Calculated properties

| Compound | Symmetry | Functional | Result | experiment |
|---|---|---|---|---|
| Al₂SbAs | Pmn2₁ | DFT-HSE06 | computed direct gap E_g^dir 1.47 eV; computed band gap in the presence of spin-orbit coupling 1.37 eV | - |
| zinc tin phosphide | P-4m2 | DFT-HSE06 | computed direct gap E_g^dir 1.35 eV; computed band gap in the presence of spin-orbit coupling 1.27 eV | ZnSnP2 (I-42d): band gap 1.45 eV (298 K); ZnSnP2 (chalcopyrite, I-42d): band gap 1.66 eV (at Γ) |
| Gd₃LuMgSi₃O₁₃ | P6₃ | DFT-HSE06 | computed direct gap E_g^dir 6.11 eV; crystal density 6.37 g/cc; decomposition energy ΔE_d (compound minus competing phases) 32 meV/atom | - |
| RaB2O4 | R-3 | DFT-HSE06 | computed direct gap E_g^dir 5.96 eV | - |